We ran VASP (PBEsol with hybrid band edges) on Zn-doped CuGaSe<sub>2</sub> (10^18.5 cm⁻³) grown at 550 °C with an anion share of 1 and a Cu share of 1 (remark: a lower limit) and found that its log10 of the solubility limit in cm⁻³ is 21.50. When CuBr doped with lithium (10^19.4 cm⁻³) and silver (10^18.4 cm⁻³) and annealed at 200 °C following growth at 200 °C in 10^−3 bar of hydrogen with anion share 1 is calculated with VASP (PBEsol with hybrid band edges) (remark: hydrogen from H2 or its compound with the anion, whichever gives it the lower chemical potential; a lower limit), the log10 of the solubility limit in cm⁻³ is 21.50. We ran HSE (33% exact exchange) defect and phase energies with PBEsol corrections in mass action on 400 °C-annealed InAs with a GaAs content of 47% and zinc doping of 10^19.3 cm⁻³ (growth conditions: 600 °C, anion share 0.9, 10^−1 bar hydrogen) and found that its log10 of the solubility limit in cm⁻³ is 18.88 and its thermodynamic supersaturation is 0.150 eV. We ran HSE (33% exact exchange) defect and phase energies in mass action on GaP:Zn ([Zn] = 10^18.5 cm⁻³, growth temperature 900 °C, anion share 0.5) and found that its log10 of the solubility limit in cm⁻³ is 19.35 and its thermodynamic supersaturation is -0.357 eV. We ran VASP (PBEsol with hybrid band edges) on a solid solution of 44 mol% ZnS in ZnSe, Na-doped at a level of 10^17 cm⁻³, after growth at 1000 °C with anion share 1 and found that its log10 of the solubility limit in cm⁻³ is 17.65 and its thermodynamic supersaturation is -0.198 eV. We ran our DFT code (r2SCAN) on a solid solution of 40 mol% AlAs in GaAs, Be-doped at a level of 10^19.5 cm⁻³, after growth at 900 °C with anion share 0.55 and found that its log10 of the solubility limit in cm⁻³ is 20.44 and its thermodynamic supersaturation is -0.478 eV.